Computed values

We ran PBEsol on a neutral Si vacancy in Ni3Si (P4/mmm) (under +2% of biaxial strain in the (001) plane, 32-atom cell, Si-rich) and found that its formation energy is 4.1 eV. We ran PBEsol on the neutral yttrium vacancy (3-fold site) in hexagonal Y2Sc2Si3 (No. 187) (relative to the pure elements, supercell of 28 atoms) and found that its formation energy is 3.6 eV. We ran PET-MAD-S 1.6 (machine-learned potential) on the neutral selenium vacancy in trigonal Sn2S2SeTe (No. 156) (relative to the pure elements, supercell of 24 atoms) (remark: doubtful: it includes the strain energy of another functional's geometry) and found that its formation energy is 1.6 eV. When the neutral oxygen vacancy (site 3 of 3) in triclinic In4O3Te3 (No. 1) (relative to the pure elements, supercell of 30 atoms) is calculated with PBEsol (remark: doubtful: it relaxed to a cell whose proportions differ from the given one's by over 8%), the formation energy is 3.6 eV. When neutral interstitial hydrogen in tetragonal LiBO2 (No. 122) (relative to the pure elements, supercell of 32 atoms) is calculated with PBEsol, the formation energy is 3.8 eV. We ran r2SCAN+rVV10 on the neutral calcium vacancy in tetragonal CaMnSi (No. 129) (relative to the pure elements, supercell of 24 atoms) (remark: doubtful: it includes the strain energy of another functional's geometry) and found that its formation energy is 2.4 eV. We ran vdW-DF-C09 on a neutral P vacancy in LiFeP (P4/nmm) (24-atom cell, from the pure elements) and found that its formation energy is 4.1 eV. We ran LDA on the neutral arsenic vacancy in hexagonal MoAs (No. 194) (molybdenum-rich, 32 atoms/cell) (remark: doubtful: it includes the strain energy of another functional's geometry) and found that its formation energy is 2.9 eV. We ran PET-MAD-S 1.6 (machine-learned potential) on the neutral silicon vacancy (next to 3 Mo, 5 Si and 2 W) in orthorhombic ordered W0.75Mo0.25Si2 (No. 65) (relative to the pure elements, supercell of 36 atoms) and found that its formation energy is 1.7 eV. When a neutral Sn vacancy in MgSnN2 (P-6m2) (32-atom cell, from the pure elements) is calculated with PET-OMAD-S (machine-learned potential), the formation energy is 6.8 eV. When a neutral O vacancy in rutile GeO2 (P42/mnm) (24-atom cell, O-rich) is calculated with PBEsol, the formation energy is 4.7 eV. When a neutral Ge-on-Pb antisite (next to 2 Ge and 2 Pb) in GePb2 (I-4m2) (30-atom cell, Pb-rich) is calculated with r²SCAN, the formation energy is -0.7 eV.